DFT results

[PBE+D3(BJ)] Bi₂Sc₂As₃I₃ in #12: theoretical bandgap = 0.00 eV
[MACE-MPA-0 (machine-learned potential)] CoFe₃B₂ in #42: formation energy from the elements = -0.30 eV/atom
[MACE-MPA-0+D3(BJ) (machine-learned potential)] Zn₂HgCdS₄ in #6: volume = 22.4 Å^3/atom
[PBE+D3(BJ)] AgAu₄(0 0 1) in #71, 14.7 Å film: N(E) within ~0.2 eV of EF = 0.283 states/eV per atom